| formula | case | method | remark | segregation energy from its most stable form, off the lattice sites beside an empty Cu site, in bulk CuAl2 (negative if bound) [eV] |
|---|---|---|---|---|
| S_Cu at the Al-terminated θ-CuAl2(001)/O-terminated α-quartz SiO2(0001) coincidence interface | substituting for Cu 1.2 Å from the interface plane, one solute atom per 1.08 nm², matched at 3:5 surface cells, rotated by 15°, SiO2 strained by 3.5% and -0.4% | r²SCAN | not checked against measurements; an idealized interface, with no sites tried inside the SiO2; the partner has distorted; the solute relaxes over 1 Å off that site | -2.01 |